DFT results

According to PET-OMAD-S (machine-learned potential), trigonal Ta$_3$NbTi$_2$C$_6$ (space group P3m1, no. 156) has an elastic tensor component C$_{44}$ of 193.3 GPa, an isotropic Poisson ratio (VRH) of 0.255, a longitudinal wave speed c$_L$ in a polycrystal of 6.796 km/s, a polycrystalline shear wave velocity of 3.896 km/s and an elastic-constant Debye temperature T$_D$ of 586.2 K.

At the PET-MAD-S 1.6 (machine-learned potential) level, rhombohedral Y$_6$MoO$_{12}$ (space group R$\bar{3}$, no. 148) shows an elastic tensor component C$_{44}$ of 77.28 GPa, an isotropic Poisson ratio (VRH) of 0.298, a longitudinal wave speed c$_L$ in a polycrystal of 6.707 km/s, a polycrystalline shear wave velocity of 3.599 km/s and an elastic-constant Debye temperature T$_D$ of 502.6 K.

At the EAM (force field) level, tetragonal Au$_4$Cu$_3$ (space group I4/mmm, no. 139) (remark: doubtful: it relaxed to a cell whose proportions differ from the given one's by over 8%) shows an elastic tensor component C$_{44}$ of 62.57 GPa, an isotropic Poisson ratio (VRH) of 0.395, a longitudinal wave speed c$_L$ in a polycrystal of 3.476 km/s, a polycrystalline shear wave velocity of 1.449 km/s and an elastic-constant Debye temperature T$_D$ of 198.3 K.

According to EAM (force field), rhombohedral NiAgCu$_3$ (space group R3m, no. 160) has an elastic tensor component C$_{44}$ of 26.42 GPa, an isotropic Poisson ratio (VRH) of 0.389, a longitudinal wave speed c$_L$ in a polycrystal of 4.141 km/s, a polycrystalline shear wave velocity of 1.767 km/s and an elastic-constant Debye temperature T$_D$ of 252.5 K.

At the PBEsol level, rhombohedral LaPO$_3$ (space group R3m, no. 160) shows an elastic tensor component C$_{44}$ of 18.65 GPa.

At the MACE-MPA-0+D3(BJ) (machine-learned potential) level, HfPt2O6 (space group P-31m) shows an elastic tensor component C$_{44}$ of 104.4 GPa, an isotropic Poisson ratio (VRH) of 0.335, a longitudinal wave speed c$_L$ in a polycrystal of 5.310 km/s, a polycrystalline shear wave velocity of 2.644 km/s and an elastic-constant Debye temperature T$_D$ of 390.6 K.

According to r²SCAN, half-Heusler TiRhBi has an elastic tensor component C$_{44}$ of 44.76 GPa, an isotropic Poisson ratio (VRH) of 0.350, a longitudinal wave speed c$_L$ in a polycrystal of 4.492 km/s, a polycrystalline shear wave velocity of 2.157 km/s and an elastic-constant Debye temperature T$_D$ of 265.0 K.

According to SevenNet-0 (machine-learned potential), ZrNiAgAl (space group P-6m2) has an elastic tensor component C$_{44}$ of 34.25 GPa, an isotropic Poisson ratio (VRH) of 0.401, a longitudinal wave speed c$_L$ in a polycrystal of 5.071 km/s, a polycrystalline shear wave velocity of 2.064 km/s and an elastic-constant Debye temperature T$_D$ of 271.4 K.

At the PET-OMat-S (machine-learned potential) level, tetragonal Au$_2$NiIn (space group I4/mmm, no. 139) shows an elastic tensor component C$_{44}$ of 23.58 GPa, an isotropic Poisson ratio (VRH) of 0.443, a longitudinal wave speed c$_L$ in a polycrystal of 3.222 km/s, a polycrystalline shear wave velocity of 1.027 km/s and an elastic-constant Debye temperature T$_D$ of 135.7 K.

According to PET-MAD-S 1.6 (machine-learned potential), tetragonal ScAu$_2$Sb (space group I4/mmm, no. 139) has an elastic tensor component C$_{44}$ of 16.18 GPa, an isotropic Poisson ratio (VRH) of 0.415, a longitudinal wave speed c$_L$ in a polycrystal of 3.358 km/s, a polycrystalline shear wave velocity of 1.279 km/s and an elastic-constant Debye temperature T$_D$ of 159.8 K.

At the PET-OMAD-S (machine-learned potential) level, rhombohedral GaAlB$_2$N$_4$ (space group R3m, no. 160) shows an elastic tensor component C$_{44}$ of 111.0 GPa, an isotropic Poisson ratio (VRH) of 0.268, an empirical-model Hv of 20.71 GPa, a longitudinal wave speed c$_L$ in a polycrystal of 9.986 km/s, a polycrystalline shear wave velocity of 5.625 km/s and an elastic-constant Debye temperature T$_D$ of 918.4 K.

At the PET-OMAD-S (machine-learned potential) level, RbIrS2 (space group R-3m) shows an elastic tensor component C$_{44}$ of 38.37 GPa, an isotropic Poisson ratio (VRH) of 0.275, a longitudinal wave speed c$_L$ in a polycrystal of 4.429 km/s, a polycrystalline shear wave velocity of 2.469 km/s and an elastic-constant Debye temperature T$_D$ of 299.0 K.